formula  symmetry  system  theory  remark  result
Al  Fm-3m  O atoms randomly occupying interstitial sites, 5.8 defects per 100 lattice sites  DFT (PBEsol)  -  density of states at the Fermi level 0.37 states/(eV atom)
RhAl  Pm-3m  randomly distributed Rh vacancies, c = 2.8/100 per lattice site, or 6% relative to Rh sites only  r²SCAN on PBEsol geometries  -  density of states at the Fermi level 0.21 states/(eV atom)
TaP  I4_1md  unsupported 1.74-nm-thick nanosheet with (112) faces, made, 16-atomic-layer slab, asymmetrically terminated, topmost layer Ta  r2SCAN meta-GGA  magnetic here, unlike the bulk, perhaps spuriously; functionals differ widely on its moments  density of states at the Fermi level 0.383 states/(eV atom)
Rh  Fm-3m  unsupported 1.1-nm-thick nanosheet with (111) faces, made, 5 atomic planes, ordered array of 8 H adatoms per nm² on the upper surface  PBEsol on rescaled r²SCAN geometries  functionals differ widely on its moments  density of states at the Fermi level (per atom of the conductor) 1.45 states/(eV atom)